Computed values

compound; case; functional; remark; result
bare Cu(111); "C atom (bonded to 3 H and C; C-C 1.52 Å; one of 2 alike) of intact adsorbed Ti(OiPr)4, coverage 0.67 per nm²"; RPBE ΔSCF on r²SCAN+rVV10 geometries; "its lab check passed, but had no case like this; the hole is probably overscreened in this small cell; a charge-transfer final state, so the main line may lie higher"; C 1s BE (vs. EF, one-point calibration to experiment) 286.34 eV
hydroxylated (0001) slab of hexagonal La2O3 (OH coverage: 10.0 nm⁻²); "C atom (in C6H17N2OZr; bonded to 3 H and C; one of 2 alike) of the adsorbed product of the step O-Zr(NEtMe)3* + H2O → O-Zr(NEtMe)2(OH)* + HNEtMe (earlier: Zr(NEtMe)4 binds at O-H and loses NEtMe as HNEtMe), coverage 0.83 per nm²"; PBEsol ΔSCF on r²SCAN+rVV10 geometries; "its lab check passed, but had no case like this; one of several forms of this termination; the surface is metastable, as it has a lower form; the product may have lower forms; a little less sure, as it converged slowly"; EB(C 1s) (adsorbate-free surface E_vac = 0, calibrated to one experimental line) 288.91 eV
OH-terminated m-ZrO2(-111) (4.5 bridging OH nm⁻²); "C atom (bonded to 2 H and 2 C; one of 2 alike) of intact adsorbed BuNH2, coverage 0.75 per nm²"; HSE06 ΔSCF on r²SCAN+rVV10 geometries; "its lab check passed, but had no case like this; a bond of the surface opens"; EB(C 1s) (adsorbate-free surface E_vac = 0, calibrated to one experimental line) 289.72 eV
bare 4H-SiC(11-20); "surface C atom (bonded to 3 Si, and to C of the adsorbate; 0.1 Å above the adsorbate-free surface's top heavy atom) beside intact adsorbed pyridine, coverage 0.93 per nm²"; PBEsol ΔSCF on r²SCAN+rVV10 geometries; -; "EB(C 1s) (adsorbate-free surface E_vac = 0, calibrated to one experimental line) 289.33 eV; ΔBE(C 1s) vs. the substrate peak 1.23 eV"